Simulation summary

DFT (r2SCAN) gives In<sub>3</sub>La<sub>3</sub>PdPt<sub>2</sub> in P-62m an electrons per atom (filled shells, La 5d) of 2.1, a band centre from the Fermi level (filled shells, La 5d) of -2.47 eV, an electrons per atom (filled shells, La 4f) of 0.2, a band centre from the Fermi level (filled shells, La 4f) of -1.86 eV, an electrons per atom (filled shells, Pd 4d) of 9.3 and a band centre from the Fermi level (filled shells, Pd 4d) of -3.22 eV.